PdNi, (11-20) film, around 8 angstroms thick, outermost palladium swapped out for iron by r2SCAN -> magnetic moment 1.1 μB/atom
Pd3Au3Ag in P63/m, (10-10) face, t_film = 12.9 Å by r2SCAN -> density of states within about 0.2 eV of the Fermi energy 0.543 states/eV per atom
CaGa2Al2 in P4/nmm, (100) face, t_film = 8.6 Å by r2SCAN+rVV10 -> work function φ 4.0 eV
Lu2ScCuO6 in P-1 by PBEsol -> V/N 12 A^3/atom
Ba3Zn2Sn2Pb2 in Cm by HSE06 -> theoretical band gap E_g 0.0 eV
Hf2Ge in I4/mcm, Sb substituting for Hf, 1 in 16 by r2SCAN+SOC -> density of states within about 0.4 eV of the Fermi energy 0.390 states/eV per atom
YPd2Sn in P63/mmc, (10-10) surface, 7.8 Å film by r2SCAN -> work function φ 3.6 eV
Au2GaTe3 in Cc by PBEsol -> E_form -0.1 eV/atom
CaRu2O6 in P-31m, (11-20) face, t_film = 7.8 Å by r2SCAN+D3(BJ) -> work function φ 5.1 eV
ScTiNi in Pnma, (001) face, t_film = 11.0 Å by r2SCAN+rVV10 -> density of states within about 0.2 eV of the Fermi energy 0.938 states/eV per atom
zinc metasilicate (ZnSiO3) in Pnc2 by rigid-ion Morse (force field) -> minimum optical phonon frequency ω_min at the Γ point (imaginary modes negative) -125.2 cm-1
LiH2SeI in Pmma, As substituting for Se, 1 in 8 by HSE06 (remark: doubtful) -> theoretical maximum bandgap in the neighbourhood of the Fermi energy 2.112 eV
ordered Pb2SnS1.5Se1.5 in P1 by PBEsol -> a 4.197 Å, length of lattice vector b 7.289 Å, cell parameter along the c axis 11.14 Å
ordered Hf0.5Ti1.5CN in P4mm, (110) face, t_film = 6.5 Å by HSE06 -> work function φ 3.2 eV
CoNiCu2 in P3m1, (11-20) face, t_film = 3.7 Å by PBEsol+DMFT -> highest long-lived on-site d-electron moment in the paramagnetic (PM) phase 1.508 Bohr magnetons, max. instantaneous d moment 1.831 Bohr magnetons, effective mass enhancement 4.053
CaMg4Pd2 in P42/mnm, (001) surface, 8.8 Å film by r2SCAN -> surface energy per unit area 1.0 J/m²
TiW in Cmme, (110) face, t_film = 7.7 Å by BEEF-vdW -> density of states within about 0.2 eV of the Fermi energy 1.327 states/eV per atom
ScNiSn in Pnma by LDA -> density of states within about 0.4 eV of the Fermi energy 0.592 states/eV per atom
SrMgLaIn in F-43m, (110) face, t_film = 11.2 Å by HSE06 -> work function φ 3.2 eV
TiCuAl in P-6m2, (11-20) surface, 4.2 Å film by PET-OMat-S (machine-learned potential) -> surface energy per unit area 1.6 J/m²
K2PbSn2Se4 in C2/m, (010) face, t_film = 6.2 Å by LDA -> ionization potential 4.5 eV
Ir5Co in P-62m, (10-10) face, t_film = 16.1 Å by r2SCAN (remark: not the ground state) -> magnetic moment 0.4 μB/atom
YRhBi2 in C2/m by PBEsol -> a 6.380 Å, length of lattice vector b 6.380 Å, cell parameter along the c axis 9.950 Å, ρ 10.55 g/cc, avg. NN distance r_NN 2.945 Å, conventional unit cell angle β 108.6 °
Y2Pt2In3 in C2/m, (001) surface, 13.6 Å film by HISS (remark: doubtful: it includes the strain energy of another functional's geometry) -> surface energy per unit area 1.2 J/m²